Calculated properties

Task: estimate the r2SCAN result for HfZrNb4Mo2C6 in #6.
Answer: mean Nb-site bond distance (CN = 3) 2.188 Å